Simulation summary

Calculations on the (010) surface of monoclinic CuHgInTe3 (Cc) with r2SCAN+rVV10 yield a specific surface energy of 0.34 J/m^2.
With DFT (r2SCAN), we obtain for the (103) surface of tetragonal Ta5Mo (P4/mmm) a specific surface energy of 2.66 J/m^2.
Calculations on the (20-1) surface of monoclinic Ti4ON (P2/m) with DFT (r2SCAN) yield a specific surface energy of 2.21 J/m^2.
With DFT (r2SCAN), we obtain for the (10-2) surface of K6Ti2O7 (P21/c) a specific surface energy of 0.35 J/m^2.
With DFT (r2SCAN), we obtain for the (0001) surface of trigonal CaRu2O6 (P-31m) (remark: may be polar) a specific surface energy of 1.16 J/m^2.
With r2SCAN+rVV10, we obtain for the (110) surface of MgCd2ZnSe4 (I-4) a specific surface energy of 0.53 J/m^2.
Calculations on the (041) surface of orthorhombic Th2Au3Al4Si2 (Cmmm) with DFT (r2SCAN) yield a specific surface energy of 1.55 J/m^2.
Calculations on the (210) surface of orthorhombic NiIrP (Pnma) (ISPIN = 1) with DFT (r2SCAN) yield a specific surface energy of 1.50 J/m^2.
With DFT (r2SCAN), we obtain for the (101) surface of Sc3AuO (I4/mcm) a specific surface energy of 1.70 J/m^2.
Calculations on the (10-11) surface of rhombohedral GdY2Ni9 (R-3m) with DFT (r2SCAN) yield a specific surface energy of 1.82 J/m^2.
With DFT (r2SCAN), we obtain for the (100) surface of antiperovskite Sr3GeO (Pnma) a specific surface energy of 0.64 J/m^2.
With r2SCAN+rVV10, we obtain for the (221) surface of Cs2Te3 (Cmc21) a specific surface energy of 0.26 J/m^2.
With DFT (r2SCAN), we obtain for the (311) surface of monoclinic Sr4Ti5Si4O22 (C2/m) a specific surface energy of 1.15 J/m^2.
With r2SCAN+rVV10, we obtain for the (332) surface of Er3Au3Sb4 (I-43d) (remark: may be polar) a specific surface energy of 1.21 J/m^2.
With DFT (r2SCAN), we obtain for the (001) surface of tetragonal MgNbAg (P4/nmm) a specific surface energy of 0.79 J/m^2.
With DFT (r2SCAN), we obtain for the (210) surface of tetragonal Mo5Mn (P4/mmm) a specific surface energy of 3.04 J/m^2.